DFT results

formula, space group, system, expt., functional, remark, result
NpAl₃ intermetallic, Pm3̄m, -, density = 6.817 g/cm³ (X-ray density), r2SCAN, -, density 6.80 g/cm³; energy above competing phases 31 meV/atom; cohesive energy 4.13 eV/atom; states at Fermi level 0.48 per eV per atom
AgIn₃Sb₂Te₂(100) surface, P4̄m2, -, -, RPBE, "on the In2SbTe side of (100), C nearest to In, O to In and Sb", energy of CO2's fragments side by side in RPBE 1.71 eV
potassium cadmium tin telluride (K₂CdSnTe₄), I4̄2m, -, -, r2SCAN, -, volume 35.2 Å³ per atom
dysprosium gallium silicide (Dy₂GaSi), Amm2, "(001) surface, sites: 2", -, "RPA, on RPBE's structures", -, adsorption energy of CO in the RPA -0.98 eV
Ca3Bi2Te6, R-3m, -, -, HSE06, without spin-orbit coupling, theoretical band gap 1.22 eV
Ca₁₆Cr₁₅O₄₈S, P1̄, -, -, r²SCAN+U, -, volume 10.5 Å³ per atom
La₂MgCu₂ intermetallic, P4/mbm, -, -, r2SCAN, -, shear modulus 16 GPa; Young's modulus 44 GPa
gadolinium manganese germanide (GdMn₂Ge₂), I4/mmm, "(103) surface, slab: large", -, RPBE, -, adsorption energy of H by RPBE 0.07 eV; adsorption energy of N by RPBE 0.07 eV; adsorption energy of H less that of N by RPBE 0.01 eV
CN₂V₆(112̄1) surface, P3̄1m, -, -, r2SCAN, -, surface energy 2.64 J/m²
AsO₄PbRb, P2₁/m, -, -, r2SCAN, -, density 5.25 g/cm³; energy above competing phases -2 meV/atom; cohesive energy 4.16 eV/atom
MgCd3Te4, P-43m, -, -, r²SCAN with spin-orbit coupling, -, split-off energy of the valence edge in r2SCAN 0.828 eV; spin splitting at the valence edge in r2SCAN 0.000 meV; spin splitting at the conduction edge in r2SCAN 0.000 meV; linear coefficient of the conduction edge's spin splitting in r2SCAN 0.00 eV Å; share of Rashba's pattern in the conduction edge's spins in r2SCAN 0.00 %
La₂Fe₂Co₁₅ intermetallic, R3̄m, -, -, r2SCAN, -, density 8.37 g/cm³; energy above competing phases 54 meV/atom; cohesive energy 4.65 eV/atom; states at Fermi level 0.73 per eV per atom